First-principles data

| Formula | Case | Method | Remark | Result |
|---|---|---|---|---|
| oxidative addition CuCl(g) + CH4(g) → CuH(CH3)Cl(g) | - | PBE0-D3(BJ)//ωB97X-D3(BJ) | the same calculation in ωB97M-V missed its lab check on activation energies | activation enthalpy at 298 K (from separated reactants, triplet path) 319.7 kJ/mol |
| gas-phase reaction SiH3Cl + HF → SiH3F + HCl | - | ωB97M(2)//PBE0-D3(BJ) | not checked against measurements; the barrier from the reactants' complex may be much higher | activation enthalpy at 298 K (one step, from separated reactants) 110.4 kJ/mol |
| gas-phase abstraction Pt(acac)2 + OH → Pt(CH3C(O)CHC(CH2)O)(acac) + H2O | acac: acetylacetonate | r²SCAN-D4//ωB97X-D3(BJ) | the same calculation in ωB97M-V missed its lab check on activation energies | activation enthalpy at 298 K (from separated reactants, doublet path) -33.7 kJ/mol |
| the gas-phase abstraction Mo(PhEt)2 + OH → Mo(cyclo[C(CHCH3)CHCHCHCHCH])(PhEt) + H2O | PhEt: ethylbenzene | PW6B95-D3(BJ)//ωB97X-D3(BJ) | the same calculation in ωB97M-V missed its lab check on activation energies | activation enthalpy at 298 K (from separated reactants, doublet path) -81.3 kJ/mol |
| gas-phase reaction CH3NHCH2CH2N(CH3)CH3 → CH3N(CH3)CH2CH2NCH2 + H2 | - | r²SCAN+rVV10//PBE0-D3(BJ) | the same calculation in ωB97M-V missed its lab check on main-group barriers | activation enthalpy at 298 K (one step) 260.0 kJ/mol |
| gas-phase reaction W(OtBu)6 → W(OH)(OtBu)5 + Me2C=CH2 | - | ωB97M(2)//ωB97M-V | not checked against measurements | activation enthalpy at 298 K (one step) 193.1 kJ/mol |
| the gas-phase silylation Ti(CH3)Cl3 + Si2H6 → Ti(SiH3)(CH3)Cl2 + SiH3Cl | - | CCSD(T)//ωB97X-D3(BJ) | not checked against measurements; its basis overbinds saddles with such heavy atoms, so the barrier is probably too low | activation enthalpy at 298 K (from separated reactants, singlet path) 176.5 kJ/mol |
| the gas-phase reaction Hf(NHiPr)(NMe2)3 → Hf(NH2)(NMe2)3 + propene | - | CCSD(T)//PBE0-D3(BJ) | not checked against measurements | activation enthalpy at 298 K (one step) 288.5 kJ/mol |
| gas-phase reaction ZnF2 + H2O → ZnF(OH) + HF | - | PBE0-D3(BJ) | not checked against measurements; the saddle lies below the separated products; the reactants first form a complex; the barrier from the reactants' complex may be much higher | activation enthalpy at 298 K (one step, from separated reactants) -18.2 kJ/mol; activation entropy at 298 K and 1 bar (one step, from separated reactants) -124 J/(mol K) |
| gas-phase formation of WOF3I and HF from WOF4 and HI by protonolysis | - | CCSD(T)//ωB97X-D3(BJ) | the same calculation in ωB97M-V missed its lab check on activation energies; its basis overbinds saddles with such heavy atoms, so the barrier is probably too low | activation enthalpy at 298 K (from separated reactants, singlet path) 54.1 kJ/mol |
| gas-phase reaction SeI2 + H2O → SeI(OH) + HI | - | r²SCAN-D4//PBE0-D3(BJ) | not checked against measurements; the barrier from the reactants' complex may be much higher | activation enthalpy at 298 K (one step, from separated reactants) 103.8 kJ/mol |
| gas-phase reaction Hf(NHiPr)(NMe2)3 → HfH(NMe2)3 + HN=CMe2 | - | r²SCAN-D4//PBE0-D3(BJ) | not checked against measurements; the saddle lies below the separated products | activation enthalpy at 298 K (one step) 142.5 kJ/mol |
| homogeneous gas reaction MoO2Cl2 + CH3OH → MoO(CH3O)(OH)Cl2 (addition route) | - | CCSD(T)//ωB97X-D3(BJ) | not checked against measurements; its basis overbinds saddles with such heavy atoms, so the barrier is probably too low | activation enthalpy at 298 K (from separated reactants, singlet path) 70.3 kJ/mol |
| gas-phase reaction SbEt3 + NH3 → SbEt2(NH2) + C2H6 | - | ωB97M(2)//PBE0-D3(BJ) | not checked against measurements; the barrier from the reactants' complex may be much higher | activation enthalpy at 298 K (one step, from separated reactants) 206.2 kJ/mol |
| the gas-phase reaction Ti(N(CH3)2)4 + cyclo[NHSiH2NHSiH2] → Ti(cyclo[NSiH2NHSiH2])(N(CH3)2)3 + HN(CH3)2 | second reactant: a molecular model of a silazane ring of two Si; surface modeled: silicon nitride | PBE0-D3(BJ)//ωB97X-D3(BJ) | not checked against measurements; a structure keeps a stray imaginary mode | activation enthalpy at 298 K (from separated reactants, singlet path) 21.0 kJ/mol |
| gas-phase reaction Sn(NEtMe)4 → SnH(NEtMe)3 + MeN=CHMe | - | ωB97M(2)//PBE0-D3(BJ) | not checked against measurements | activation enthalpy at 298 K (one step) 218.5 kJ/mol |
| the gas-phase protolysis ScCl3 + N2H4 → Sc(NH2NH)Cl2 + HCl | - | PBE0-D3(BJ)//ωB97X-D3(BJ) | the same calculation in ωB97M-V missed its lab check on activation energies; the saddle lies below the separated products | activation enthalpy at 298 K (from separated reactants, singlet path) -18.8 kJ/mol |
| gas-phase reaction MgEt2 → MgHEt + C2H4 | - | PBE0-D3(BJ) | not checked against measurements | activation enthalpy at 298 K (one step) 130.0 kJ/mol; activation entropy at 298 K and 1 bar (one step) -12 J/(mol K) |
| gas-phase reaction AsH2(NiPr2) → AsH2(NHiPr) + propene | - | ωB97M-V//PBE0-D3(BJ) | not checked against measurements | activation enthalpy at 298 K (one step) 267.7 kJ/mol; Gibbs energy of activation at 298 K and 1 bar (one step) 268 kJ/mol; Gibbs energy of activation at 500 K and 1 bar (one step) 268 kJ/mol; Gibbs energy of activation at 700 K and 1 bar (one step) 268 kJ/mol |
| the gas-phase reaction Al(dmap)I2 → Al(CH3N(CH2)CH3)I2 + CH3CHO | dmap: 1-dimethylamino-2-propoxide | CCSD(T)//PBE0-D3(BJ) | the same calculation in ωB97M-V missed its lab check on main-group barriers; the saddle lies below the separated products | activation enthalpy at 298 K (one step) 270.0 kJ/mol |
| gas-phase reaction Ni(tmeda)Cl2 → Ni(CH3N(CH2)CH2CH2N(CH3)CH3)Cl + HCl | tmeda: tetramethylethylenediamine | PBE0-D3(BJ) | the same calculation in ωB97M-V missed its lab check on main-group barriers; the saddle lies below the separated products; a bond opens before this saddle, over an unknown barrier | activation enthalpy at 298 K (one step) 200.1 kJ/mol; activation entropy at 298 K and 1 bar (one step) 1 J/(mol K) |
| gas-phase reaction between AlH(CH3)2 and CH3 yielding AlH(CH2)(CH3) and CH4 by abstraction | - | ωB97M-V//ωB97X-D3(BJ) | this method missed its lab check on activation energies | activation enthalpy at 298 K (from separated reactants, doublet path) 46.1 kJ/mol |
| gas-phase reaction SnCl3(NHEt) → SnCl3(NH2) + C2H4 | - | PBE0-D3(BJ) | not checked against measurements | activation enthalpy at 298 K (one step) 260.6 kJ/mol; activation entropy at 298 K and 1 bar (one step) 9 J/(mol K) |
| vapor-phase conversion of AlCl3 and Si2H6 into AlHCl2 and SiH3SiH2Cl by exchange of ligands | - | PBE0-D3(BJ)//ωB97X-D3(BJ) | not checked against measurements; the saddle lies below the separated products | activation enthalpy at 298 K (from separated reactants, singlet path) 49.3 kJ/mol |
| gas-phase reaction Zr(nBu)(NMe2)3 → ZrH(NMe2)3 + C4H8 | C4H8: 1-butene | CCSD(T)//PBE0-D3(BJ) | not checked against measurements | activation enthalpy at 298 K (one step) 126.4 kJ/mol |
| gas-phase reaction W(NEtMe)6 → W(NHMe)(NEtMe)5 + C2H4 | - | PBE0-D3(BJ) | not checked against measurements | activation enthalpy at 298 K (one step) 269.5 kJ/mol; activation entropy at 298 K and 1 bar (one step) -18 J/(mol K) |
| vapor-phase conversion of Al(C2H5)3 and SiH2Cl2 into Al(C2H5)2Cl and SiH2ClCH2CH3 by exchange of ligands | - | PW6B95-D3(BJ)//ωB97X-D3(BJ) | not checked against measurements | activation enthalpy at 298 K (from separated reactants, singlet path) 30.4 kJ/mol |
| gas-phase reaction SnH3(NHMe) → SnH2 + MeNH2 | - | CCSD(T)//PBE0-D3(BJ) | not checked against measurements | activation enthalpy at 298 K (one step) 191.2 kJ/mol |
| the gas-phase reaction SiMe3(NHEt) → SiHMe3 + HN=CHMe | - | PBE0-D3(BJ) | not checked against measurements | activation enthalpy at 298 K (one step) 317.6 kJ/mol; activation entropy at 298 K and 1 bar (one step) -18 J/(mol K) |
| gas-phase reaction CoCp2 + SiH(NH2)3 → CoHCp + Si(NH2)3(cyclo[CHCHCHCHCH]) | second reactant: a molecular model of a hydride on nitride; surface modeled: silicon nitride | PBE0-D3(BJ)//ωB97X-D3(BJ) | not checked against measurements; the saddle lies below the separated products; another of the model's groups binds in the highest saddle, which may lie too low | activation enthalpy at 298 K (from separated reactants, doublet path) 103.7 kJ/mol |
| gas-phase reaction NbF5 + H2O → NbF4(OH) + HF | - | ωB97M(2)//PBE0-D3(BJ) | not checked against measurements; the saddle lies below the separated products; the barrier from the reactants' complex may be much higher | activation enthalpy at 298 K (one step, from separated reactants) 9.8 kJ/mol |
| gas-phase reaction WO(OiPr)4 → W(O)H(OiPr)3 + Me2CO | - | r²SCAN-D4//PBE0-D3(BJ) | not checked against measurements | activation enthalpy at 298 K (one step) 168.8 kJ/mol |